Calculated properties

formula & symmetry & system & theory & remark & result \\
\hline
triclinic Fe1 Mn5 Ni8 Pt2 & #2 & biaxially strained by -3% in the (001) plane, cell otherwise fixed & DFT-PBEsol & doubtful & mean density of states in a window of roughly ±0.4 eV centred on E_F 1.173 states/eV per atom; spin polarisation in the vicinity of the Fermi level 11.78 %; maximum site-projected spin moment 2.717 μ_B; strain energy -13.21 meV/atom; mean in-plane normal stress in the tension-positive convention -12.35 GPa \\
cubic Ag1 Al1 Cu1 Hf1 & #216 & - & DFT-r2SCAN & - & C44 61.94 GPa; VRH Poisson's ratio 0.376; polycrystalline P-wave velocity 4.430 km/s; aggregate shear-wave velocity V_S 1.975 km/s; elastic-constant Debye temperature T_D 262.6 K \\
hexagonal Mg3 N3 P1 & #194 & under 4.5 GPa & SCAN & - & calculated energy gap 0.0 eV \\
monoclinic Li2 Mo1 Na2 O4 & #12 & - & optB88-vdW & - & magnetic moment per atom 0.2 μB/atom \\
orthorhombic Mg3 Se2 Te1 & #71 & - & TPSS & doubtful & CBM effective mass 0.27 m_0 \\
monoclinic Bi1 Cs4 O5 P1 & #8 & - & MACE-MPA-0+D3(BJ) (machine-learned potential) & without LO-TO splitting & top zone-centre optical mode 838 cm^-1 \\
hexagonal Al3 Co1 Ir1 Ni1 Zr3 & #189 & - & DFT-PBEsol & - & E_form -0.7 eV atom⁻¹ \\
tetragonal Ag4 Al1 La5 & #123 & - & LAK & - & mean density of states in a window of roughly ±0.2 eV centred on E_F 0.873 states/eV per atom \\
monoclinic C3 Ge2 In1 N1 Si1 & #6 & - & r2SCAN+D3(BJ)-ATM & - & E_form 0.1 eV atom⁻¹ \\
triclinic C6H10Cl4N4Ni & #2 & - & rVV10 & doubtful & CBM effective mass 2.43 m_0 \\
trigonal Hf1 Se10 Sn4 & #164 & (0001)-plane biaxial strain: +1% & r2SCAN+rVV10 & - & CBM effective mass 0.46 m_0 \\
Ag2CuF4 & Cmce & -0.5% biaxial strain in the (001) plane & RS-DDH & - & magnetic moment per atom 0.1 μB/atom \\